Computed values

FeTa$_2$F$_{12}$ (space group P$\bar{1}$) by r2SCAN+U+rVV10 => mean phonon frequency ⟨ω⟩ for Fe atoms 217 cm-1, mean phonon frequency ⟨ω⟩ for Ta atoms 177 cm-1, mean phonon frequency ⟨ω⟩ for F atoms 321 cm-1
MgV4S8 (space group F-43m), at 600 K by r2SCAN meta-GGA => median free path of the heat carriers 47 nm, κ-weighted median phonon speed 3.2 km/s, τ$_{median}$ of heat-conducting phonons 11 ps
BiSbO3 (space group Pnnm), electrons by HSE06 + SOC => S at carrier concentration 1e+18 cm⁻³ and T = 300 K -534 μV/K, S at carrier concentration 1e+19 cm⁻³ and T = 300 K -337 μV/K, S at carrier concentration 1e+20 cm⁻³ and T = 300 K -154 μV/K, S at carrier concentration 1e+21 cm⁻³ and T = 300 K -38 μV/K
NaPd$_3$Si$_2$ (space group Imm2) by r2SCAN + SOC (remark: The undoped crystal's own electrons and holes change the coefficient by 10 μV/K or more up to 10²¹ per cm³ at 300 K, up to 10²¹ at 600 K and up to 10²¹ at 900 K, and the second set's often at heavier doping and lower temperature too. Those values, of which some even have their sign reversed, hang on the overlap, and on giving electrons and holes the same relaxation time. HSE06 gives these bands no gap) => undoped conductivity σ divided by scattering time τ at room temperature 190 ×10¹⁸ per Ω m s, undoped conductivity σ divided by scattering time τ at 600 K 200 ×10¹⁸ per Ω m s, undoped conductivity σ divided by scattering time τ at 900 K 190 ×10¹⁸ per Ω m s
BiIrSe (space group P213) by r2SCAN meta-GGA => NLO coefficient d$_{powder}$ 80.2 pm/V, maximum second-order NLO coefficient d for co-polarized fundamental and SH waves 110 pm/V, index of refraction 4.574, Miller's rule coefficient Δ 0.010 pm/V
vacancy-ordered double perovskite cesium hexachlorostannate by HSE06 hybrid DFT => high-frequency dielectric constant 2.82, index of refraction 1.68, n$_{max}$ − n$_{min}$ 0.000, sub-gap reflectivity R 0.064, electronic polarizability volume 24.5 Å³ per formula unit; vs observed: refractive index = 1.647 (at 589 nm)
Mo$_2$AlC (space group R3m) by r2SCAN meta-GGA => bulk resistivity at room temperature 16 micro-ohm cm
Ba$_4$Hf$_3$S$_{10}$ (space group I4/mmm) by r2SCAN + SOC (remark: The undoped crystal's own electrons and holes change the coefficient by 10 μV/K or more up to 10¹⁹ per cm³ at 900 K, and the second set's often at heavier doping and lower temperature too. Those values hang on the gap, and on giving electrons and holes the same relaxation time. r2SCAN usually makes a gap too narrow. HSE06 gives these bands a gap of 1.43 eV) => intrinsic Seebeck coefficient at 600 K with DOS scattering -838 μV/K, intrinsic Seebeck coefficient at 900 K with DOS scattering -566 μV/K
AgCrSnS$_4$ (space group Imma), 300 K by r2SCAN meta-GGA => lattice thermal conductivity along the a axis 3.9 W/(m·K), κ$_{ph}$ ∥ b 4.2 W/(m·K), lattice thermal conductivity along the c axis 3.6 W/(m·K)
Sr$_6$GaN$_5$ (space group P6$_3$/mcm), n-type carriers by HSE06 + SOC => S at carrier concentration 1e+18 cm⁻³ and T = 300 K -356 μV/K, S at carrier concentration 1e+19 cm⁻³ and T = 300 K -170 μV/K, S at carrier concentration 1e+20 cm⁻³ and T = 300 K -52 μV/K
CsMnP (space group P4/nmm) by r2SCAN+rVV10 => phonon free energy at 50 K 29 meV atom⁻¹, phonon free energy at 100 K 23 meV atom⁻¹, phonon free energy at 200 K 1 meV atom⁻¹, phonon free energy at 298 K -32 meV atom⁻¹, phonon free energy at 600 K -176 meV atom⁻¹, phonon free energy at 1000 K -427 meV atom⁻¹
CuCoPtS$_4$ (space group Imma) by r2SCAN + SOC (remark: The undoped crystal's own electrons and holes change the coefficient by 10 μV/K or more up to 10¹⁹ per cm³ at 600 K and up to 10²⁰ at 900 K, and the second set's often at heavier doping and lower temperature too. Those values, of which some even have their sign reversed, hang on the gap, and on giving electrons and holes the same relaxation time. r2SCAN usually makes a gap too narrow. HSE06 gives these bands a gap of 1.16 eV) => intrinsic Seebeck coefficient at 600 K with DOS scattering -523 μV/K, intrinsic Seebeck coefficient at 900 K with DOS scattering -362 μV/K